When Ag replacing Si (AgSi) in 4H-carborundum (4H polytype, charge +1, spin 1, on the hexagonal site of Si, about C1 symmetry, nucleus: Si with 4 C at 1.86 to 1.89 Å, 1.86 Å from the atom with the most spin) is calculated with PBEsol on HSE06 geometries, the spin-up minus spin-down electron count in the atom's Voronoi cell is 0.012 electrons.
We ran HSE06 hybrid DFT on the Se-Pt pair (SeSi–PtSi) in elemental silicon (Si) (charge +1, spin 1/2, about C1 symmetry, nucleus: Si with 1 Pt at 2.32 Å and 3 Si at 2.33 to 2.41 Å, 2.32 Å from the atom with the most spin) (remark: sensitive to the k-mesh) and found that its spin-up minus spin-down electron count in the atom's Voronoi cell is 0.098 electrons, its integrated s spin density inside the atomic PAW sphere is 0.006 electrons, its p-projected spin magnetization within the atom's PAW sphere is 0.028 electrons and its atomic d spin population ρ_d (PAW sphere) is 0.003 electrons.